{"compound": "tetragonal Mg4ZnIn3", "space_group": "P4/mmm, no. 123", "method": "r2SCAN meta-GGA", "colour CIELAB (L*)": 93, "colour CIELAB (a*)": -3, "colour CIELAB (b*)": 0.00, "colour CIELAB (C*)": 3}
{"compound": "Y2RhCu", "space_group": "P4/mmm", "method": "r2SCAN meta-GGA", "colour CIELAB (L*)": 73, "colour CIELAB (a*)": 9, "colour CIELAB (b*)": 4, "colour CIELAB (C*)": 10}
{"compound": "trigonal NbNi2P2", "space_group": "P-3m1, no. 164", "method": "r2SCAN meta-GGA", "colour CIELAB (L*)": 78, "colour CIELAB (a*)": 1, "colour CIELAB (b*)": 3, "colour CIELAB (C*)": 3}
{"compound": "monoclinic Ca2Ni2Ge", "space_group": "C2/c, no. 15", "method": "r2SCAN meta-GGA", "colour CIELAB (L*)": 78, "colour CIELAB (a*)": 0.00, "colour CIELAB (b*)": 6, "colour CIELAB (C*)": 6}